Calculated properties

Within binary-encounter-Bethe (BEB) theory on Hartree-Fock orbitals with an ωB97M-V threshold, gaseous ZnH(OMe) (name: hydrido(methoxo)zinc) (remark: not checked against measurements) is found to have a total electron-impact ionization cross section Q_ion(70 eV) of 7.59 Å², a total electron-impact ionization cross section Q_ion(100 eV) of 7.64 Å², a total electron-impact ionization cross section Q_ion(200 eV) of 6.53 Å², a total electron-impact ionization cross section Q_ion(500 eV) of 4.21 Å² and a total electron-impact ionization cross section Q_ion(1000 eV) of 2.69 Å². Within binary-encounter-Bethe (BEB) theory on Hartree-Fock orbitals with an ωB97M-V threshold, gaseous SiH2(OH) (name: dihydrido(hydroxo)silicon) (remark: not checked against measurements) is found to have a total electron-impact ionization cross section Q_ion(70 eV) of 5.69 Å², a total electron-impact ionization cross section Q_ion(100 eV) of 5.50 Å², a total electron-impact ionization cross section Q_ion(200 eV) of 4.33 Å², a total electron-impact ionization cross section Q_ion(500 eV) of 2.53 Å² and a total electron-impact ionization cross section Q_ion(1000 eV) of 1.53 Å².